Simulation summary

| crystal | system | functional | remark | initial-state Ga 1s core-level binding energy shift relative to the Ga average in the defect-free film [eV] | initial-state gallium 1s core-electron binding energy minus that of the same atom without the defect [eV] |
|---|---|---|---|---|---|
| low-density a-InGaZnO4 (ρ = 5.24 g/cm³) | Ga atom (bonded to 4 O; 3.77 Å from the defect) at interstitial H (charge -1; as H on metal; nearest metals Ga at 1.6 Å, Ga at 2.5 Å, In at 2.7 Å, Ga at 3.2 Å and Ga at 3.8 Å) | r2SCAN | not checked against measurements; a learned potential made the glass; usually not the lowest form at this charge; without the cell's charged background, about 0.2 eV higher per unit of positive charge; with the core hole its sign may differ | 0.41 | 0.06 |